First-principles data

formula; symmetry; system; theory; remark; result
organosilicate glass (SiCOH) with one methyl group to three Si (modelled as Si30C10O55H30); -; reaction Si-CH3 + HBr → Si-Br + CH4 of one molecule with one Si-CH3 bond, at one 1.84 Å bond picked for a low transition state, with the attacked Si bonded to 3 O and 1 C, and the leaving C to 3 H and 1 Si at angles of 111°, 111° and 111° to the bond; r2SCAN+rVV10; "this method missed its lab check on reaction energies; the glass is a bond-switching model"; "ΔG of reaction with the byproduct outgassed at 25 °C, 1 bar per gas -0.86 eV; ΔG of reaction with the byproduct outgassed at 400 °C, 1 bar per gas -0.81 eV; ΔG of reaction with the byproduct outgassed at 900 °C, 1 bar per gas -0.71 eV"
gas-phase reaction TaF4(NMe2) → TaHF4 + MeN=CH2; -; -; transition-state theory on PBE0-D3(BJ); "not checked against measurements; the saddle lies below the separated products"; log10 of the HPL rate constant k∞ in s⁻¹ at 400 °C -1.7
a single Ru adatom on bare GaN(10-10); -; -; r2SCAN+rVV10; "this method missed its lab check on metal adatoms; a lower site may have been missed; one such structure, met by chance"; ΔE_ads relative to the free atom, after incorporation into or rearrangement of the surface -3.093 eV
4H-SiC; -; Ru interstitial, 4H polytype, charge +1, spin 1/2, about Cs symmetry, nucleus: Si with 4 C at 1.78 to 2.02 Å and 1 Ru at 2.14 Å, 2.14 Å from the atom with the most spin; r2SCAN on HSE06 geometries; the isotropic part lacks core polarization; "A_iso(²⁹Si) -11.7 MHz; anisotropic ²⁹Si hyperfine constant b (A∥ = a + 2b) -6.84 MHz"
gaseous Ir(acac)(chd); -; name: (acetylacetonato)(1,3-cyclohexadiene)iridium; G0W0@ωB97X-D3(BJ)//ωB97X-D3(BJ); not checked against measurements; BE of occupied level 31 (levels counted from the highest, degeneracies grouped) 31.3 eV
polar orthorhombic (Pca21) HfO2 with In on 6.25% of the cation sites and compensating vacancies on 1.56% of the O sites; -; (001) film at 0% biaxial strain, one quasi-random Hf30In2O63 cell, uniform polarization reversal through the tetragonal structure; r2SCAN+rVV10; -; "mean anion shift relative to the cation sublattice 0.543 angstrom; average effective charge carried by an anion during switching -1.95 e"
fluorinated beta-Ga₂O₃(010), 11.6 F/nm²; -; ligand transfer F* + SiHCl(CH3)2 → H* + SiFCl(CH3)2, which hands H to a top Ga atom (originally bonded to 3 F and 2 O), 1.37 nm² supercell; rev-vdW-DF2//r2SCAN+rVV10; "not checked against measurements; the surface is metastable, as it has a lower form"; "energy of the most strongly bound state found relative to the separated reactants -1.67 eV; reaction energy from the strongest-bound state located to the separated products 0.90 eV"
H grain-boundary diffusion in the (202̄1)[12̄10] symmetric tilt GB of HCP Ru; -; -; r2SCAN meta-GGA; this method missed its lab check; segregation energy referenced to the solute's lowest-energy site in bulk Ru (negative values favor segregation) -0.25 eV
wurtzite ZnO; P6₃mc; Cu at the Zn position, charge state +1, 2 unpaired electrons, free-carrier scattering neglected, defect concentration 1 × 10²⁰ cm⁻³, directionally averaged; PBEsol (partly with r2SCAN force constants) + T-matrix and Boltzmann transport; "the same calculation in r2SCAN missed its lab check on dopants that give free carriers; the defect's scattering is probably a little low; leaves out scattering by the defect's spin or reorientation; the change in the bonds probably reaches beyond the atoms calculated; from a small supercell, whose images affect the defect strongly; sensitive to a small gap between the defect's levels"; "suppression of the phonon thermal conductivity at 300 K 22 %; increase in thermal resistivity at 300 K 6.0 m K/kW"
reaction MoH2Cp2* → MoH2(Cp)* + (Cp)* on Mo(110) precovered with 1.7 (Cp) per nm²; -; supercell area of 1.75 nm²; RPBE//rev-vdW-DF2; -; apparent activation energy relative to the gas-phase reactant -1.11 eV
clean Co(0001); -; "band of the C-C stretch of CH bonded to two C (mixed with the bend of CH bonded to two C and Co; the 4th highest in wavenumber of 4 such; one mode per cell) at the reacting site after the step aniline → NHPh* + H* (aniline dissociates at a bond to H), 0.8 nm² surface cell"; r2SCAN+rVV10; the product may have lower forms; "mean bond length ⟨r⟩ of the stretching bonds 1.433 angstrom; longitudinal Cartesian force constant between the bonded atoms 26.0 eV/Å²; share of the assigned vibration in the band 44 %"
gaseous BO2; -; name: boron dioxide; G0W0@ωB97X-D3(BJ)//ωB97X-D3(BJ); not checked against measurements; "BE of occupied level 7 (levels counted from the highest, degeneracies grouped) 16.1 eV; BE of occupied level 8 (levels counted from the highest, degeneracies grouped) 16.3 eV; BE of occupied level 9 (levels counted from the highest, degeneracies grouped) 16.7 eV; BE of occupied level 10 (levels counted from the highest, degeneracies grouped) 17.3 eV; BE of occupied level 11 (levels counted from the highest, degeneracies grouped) 31.6 eV; BE of occupied level 12 (levels counted from the highest, degeneracies grouped) 32.7 eV"
Bi monomer on Ag(100); -; -; transition-state theory on RPBE with r2SCAN+rVV10's prefactor; "the same calculation in r2SCAN+rVV10 missed its lab check on barriers; the prefactor is assumed, and may be tenfold off"; "adatom-surface atom exchange rate per path at 25 °C 260 s⁻¹; adatom-surface atom exchange rate per path at 100 °C 24000 s⁻¹; adatom-surface atom exchange rate per path at 250 °C 4.3e+06 s⁻¹; adatom-surface atom exchange rate per path at 400 °C 7.5e+07 s⁻¹"
gas-phase oxidative addition of Si₂H₆ to RhCl₃ to form Rh(SiH₃)₂Cl₃; -; -; ωB97M-V//ωB97X-D3(BJ); "this method missed its lab check on activation energies; a ground state's spin is unsure; one step's saddle wasn't found in DFT"; TS enthalpy at 298 K vs. separated reactants (triplet path, step 2 of 2) -71.9 kJ/mol
free-standing HfO₂ slab (parent phase: cubic Fm-3m, orientation: (111), cation layers: 5); -; HF adsorbed on both faces, 1 per 44 Å² on each; r2SCAN+rVV10; "not checked against measurements; the film left that phase as it relaxed, and what it became depends on the search; sensitive to the arrangement of H"; absolute electrostatic potential energy difference between the vacuum regions on either side of the slab 0.00 eV
interstitial W in a-SiN:H with 20 at.% H; -; ensemble mean over amorphous models, lowest-energy site in each; r2SCAN meta-GGA; "not checked against measurements; the glass is a bond-switching model; the guest binds to a flaw of the glass in some cells; inside a band"; (4+/2+) level relative to the valence band maximum -0.06 eV
reaction H2* → 2 H* on Co/Si-terminated CoSi(100) precovered with 13.7 Si per nm²; -; supercell area of 1.17 nm²; RPBE//rev-vdW-DF2; it binds differently on the clean surface; ΔE_TS relative to the clean surface (gas-phase reference for both) 0.71 eV
the aqueous cleavage of the Hf-O bond of Hf(OH)3-OHf(OH)3 (a cluster model of HfO2) by HF2⁻; -; 4 further explicit waters, etchant at 1 mol/L, a path on which the metal first binds the new group; ωB97M-V/C-PCM//B3LYP-D4; "this method missed its lab check; the metal has fewer neighbors than in many solids, so may react far more easily than its film; the metal may hold too few waters; ωB97M-V's barriers on metals are below measured ones; forms with a further bridge, which can be much lower, were left out"; "activation free energy at 25 °C (largest rise from the reactants or any earlier minimum) 49.4 kJ/mol; lg(k/s⁻¹) per bond from Eyring theory at 25 °C and c(etchant) = 1 mol/L 4.1"
amorphous InGaZnO_x (In/Ga/Zn molar ratio 1/1/4); -; "O atom (neighbours Ga at 1.87 Å (which has 4 O), Zn at 2.00 Å (4 O), Zn at 2.07 Å (4 O), Zn at 2.15 Å (4 O); 3.15 Å from the defect) at an O vacancy (charge +2; the missing O was bonded to 1 In, 1 Ga and 2 Zn; nearest metals Zn at 2.6 Å, In at 2.6 Å, Ga at 2.7 Å, Zn at 2.8 Å and Ga at 3.2 Å), spectral broadening 1 eV, measured ZnO peak used as the energy calibration standard"; r2SCAN with a full core hole; "such values missed their lab check; a learned potential made the glass"; "oxygen K-edge XAS onset (0.25 Mb cross-section threshold) 532.30 eV; spectral centroid E_c of the oxygen K-edge absorption in the range 528 to 548 eV 538.35 eV; O K-edge XAS peak position (1st of 3 peaks) 533.8 eV; O K-edge XAS peak position (peak 2 of 3) 536.5 eV; energy of the 3rd of 3 absorption maxima at the oxygen K edge 544.3 eV"
m-Hf₀.₅Zr₀.₅O₂ (1̄11) slab in vacuum (P21/c, 6 cation layers); -; Hf and Zr in alternate planes, with 2 H2O taken up on each face, doped with 1 Sr for Hf and 1 O vacancy per 44 Å² cell, dopants in the outermost cation layer at the face with the higher vacuum level before doping; r2SCAN on r2SCAN+rVV10 geometries; not checked against measurements; doping reaction energy (reactant: rock-salt SrO, by-product: monoclinic HfO₂) -0.542 eV per Sr
single Pb atom on freestanding 1H-phase MoSe₂ monolayer with two Se vacancies on opposite faces at nearest sites; -; -; RPBE on r2SCAN+rVV10 geometries; the same calculation in r2SCAN+rVV10 missed its lab check; "depth of the deepest binding site below the free-atom energy (positive if bound) 2.10 eV; ΔE at the most stable site, relative to an adatom on the defect-free sheet -1.55 eV"
formation of 2 NH₂* from N₂H₄* on Rh(211) at a precoverage of 9.4 NH nm⁻²; -; supercell area of 1.07 nm²; optB88-vdW//rev-vdW-DF2; "the same calculation in rev-vdW-DF2 missed its lab check on clean surfaces' barriers; the barrier may be too high, as the path starts above the reactants' lowest state; the layer rearranges into a higher form than its reference, and a lower one may exist; any barrier to entering the layer is left out"; apparent activation energy relative to the gas-phase reactant 0.12 eV
amorphous In-Ga-Zn oxide (In:Ga:Zn = 1:2:1); -; "Ga atom (bonded to 5 O; 3.64 Å from the defect) at an O vacancy (charge 0; the missing O was bonded to 1 In and 2 Ga; nearest metals Ga at 1.6 Å, In at 1.9 Å, Ga at 2.4 Å, Zn at 2.8 Å and In at 3.6 Å)"; r2SCAN meta-GGA; "such values missed their lab check; a learned potential made the glass; the sign means little, as η is near 1"; "C_Q(⁷¹Ga) 9.6 MHz; quadrupole asymmetry parameter η 0.97"
amorphous InGaZnO4 (cooled at 3 K/ps); -; "H on metal at an O vacancy holding one H (charge -1; with two electrons trapped on metals)"; LAK on r2SCAN geometries; "such values missed their lab check, which had only other elements; a learned potential made the glass; some sites may ionize in a larger cell; some sites include a lasting rearrangement of the glass; most sites are probably less stable than at charge +1"; "average absolute quadrupolar coupling constant C_Q of H-2, 7 sites bonded to 1 In and 1 Zn 0.053 MHz; average absolute quadrupolar coupling constant C_Q of H-2, 3 sites bonded to 1 In and 2 Zn 0.050 MHz; mean abs(C_Q) of ²H over 3 sites coordinated by 2 Zn 0.060 MHz"
polar orthorhombic Hf₀.₂₅Zr₀.₇₅O₂ (space group 29) with a cation-site Ti fraction of 3.12%; -; at zero stress, single quasirandom Zr₂₄Hf₇TiO₆₄ supercell without domain walls, tensor axes: 1 long axis, 3 along P (P = 0 in fluorite); DFT (PBEsol); not checked against measurements; "piezoelectric tensor component e33 -1.64 C/m²; piezoelectric tensor component e31 -1.95 C/m²; piezoelectric tensor component e32 -1.90 C/m²; piezoelectric tensor component e15 -0.35 C/m²; piezoelectric tensor component e24 0.76 C/m²"
bare β-Si3N4(0001); -; "Ga atom (in C2H5Ga; bonded to C, and to 3 N of the surface) of reacted GaEt3 (split into C2H5Ga (on N) and 2 × C2H5 (on Si)), coverage 0.67 per nm²"; r2SCAN+rVV10; "the surface is metastable, as it has a lower form; other products may be lower"; "r(Ga-C) 2.00 angstrom; length of the shortest bond from gallium to surface nitrogen 2.01 angstrom; maximum Ga–N bond distance to the substrate 2.12 angstrom; height along the surface normal, measured from the adsorbate-free slab's topmost heavy atom 0.3 angstrom"
polar orthorhombic (Pca21) HfO2 with Eu on 6.25% of the cation sites and compensating vacancies on 1.56% of the O sites; -; stress-free, one quasi-random Hf30Eu2O63 cell, uniform polarization reversal with oxygen crossing the cation planes, through Pbcm; r2SCAN+rVV10; not checked against measurements; "activation barrier for ferroelectric switching 158.5 meV per formula unit; end-point energy difference of the switching path (final minus initial) at fixed dopant arrangement 4.1 meV per formula unit; c-axis spontaneous polarization, half the polarization change on switching 66.8 μC/cm2"
amorphous In-Zn oxide (In:Zn = 2:1); -; "In atom (bonded to 6 O; 2.94 Å from the defect) at two interstitial H from a split H2 (charge 0; as one H on metal and a hydroxyl; the metals nearest to either H are Zn at 1.7 Å, In at 2.1 Å, In at 2.6 Å, In at 2.8 Å and In at 2.9 Å)"; LAK on r2SCAN geometries; "such values missed their lab check, which had only other elements; a learned potential made the glass"; quadrupole coupling constant C_Q of ¹¹⁵In -315 MHz
reaction SiH₃N(CH₃)₂* → N(CH₃)₂* + SiH₃* on Si-terminated tetragonal MoSi₂(112) precovered with 16.9 Si per nm²; -; supercell area of 1.24 nm²; r2SCAN+rVV10//rev-vdW-DF2; "the same calculation in rev-vdW-DF2 missed its lab check on clean surfaces' barriers; the surface itself rearranges; the layer has a lower arrangement that the search missed; the layer rearranges into a lower form than its reference"; activation barrier relative to the adsorbed reactant 0.48 eV
polar Pca2₁ phase of Hf₀.₅Zr₀.₅O₂ with 3.12 cat.% Sr and compensating vacancies on 1.56% of O sites; -; +1% biaxially strained (111) film, disorder represented by a single Zr₁₆Hf₁₅SrO₆₃ SQS, concerted polarization flip, polar and spacer layers exchanging roles; HSE06 on r2SCAN+rVV10 geometries; not checked against measurements; activation barrier for ferroelectric switching 51.9 meV per formula unit
solid Fe(C7H3N2)(C5H5) (C7H3N2 has SMILES N#CC1=CC=CC1=C=[N-]); -; molecular crystal, sp. gr. P21/m, Z(primitive) = 2; r2SCAN+rVV10//rev-vdW-DF2; the same calculation in rev-vdW-DF2 missed its lab check on differences between like compounds; "static sublimation energy without vibrational contributions 126.7 kJ/mol; sublimation enthalpy ΔH_sub at 298 K 121.0 kJ/mol"
amorphous Ga-Zn oxide (Ga:Zn = 2:1); -; "O atom (bonded to 2 Ga and 1 Zn; 3.39 Å from the defect) at an O vacancy holding two H (charge +2; as one H on metal and a hydroxyl; the missing O was bonded to 2 Ga and 1 Zn; nearest metals Ga at 1.8 Å, Ga at 1.9 Å, Zn at 3.2 Å, Ga at 3.4 Å and Ga at 3.5 Å)"; HSE06 on r2SCAN geometries; "such values missed their lab check; a learned potential made the glass"; NQCC C_Q for ¹⁷O 5.75 MHz